DFT results

crystal	functional	remark	bond strength (BDE, 0 K) [eV]
gas-phase dissociation SnHMe → SnMe + H	r2SCAN-D4//ωB97X-D3(BJ)	not checked against measurements	2.53